r2SCAN+rVV10 predicts that the ligand transfer F* + BBr3 → Br* + BFBr2, which hands Br to a top Ga atom (originally bonded to 3 F and 2 O) on fluorinated β-Ga2O3(010), with 11.6 F per nm² (1.37 nm² cell) (remark: the ligand ends on another atom; the surface is metastable, as it has a lower form) has a Br-Ga distance in the product between the atoms that were meant to bond of 3.62 Å.